Computed values

With rev-vdW-DF2, we obtain for Ti(NH2)(HF)F* → Ti(NH2)F* + HF* on N/Ti-terminated TiN(100) (remark: freeing the products takes more than this barrier; a reactant or product has no intact minimum) a length of the breaking Ti-F bond in the transition state of 3.27 Å, a magnitude of the imaginary vibrational wavenumber at the saddle point, slab kept rigid of 46 1/cm, a Q_ads^TS (Bader, net) of -0.14 e and a ZPE correction to the forward barrier of -0.01 eV.